DFT results

With ωB97X-D3(BJ), we obtain for the reactant complex of the gas-phase abstraction Ti(CH3CH(CH3)O)4 + OH → Ti(CH3CH(CH2)O)(CH3CH(CH3)O)3 + H2O (in the doublet electronic state) a C-H bond length (bond that breaks during the reaction) of 1.10 Å, a MBO(C–H) for the bond broken during the reaction of 0.96, an O–H separation for the bond created by the reaction of 3.75 Å and a Mayer bond index of the O-H bond that the reaction creates of 0.00.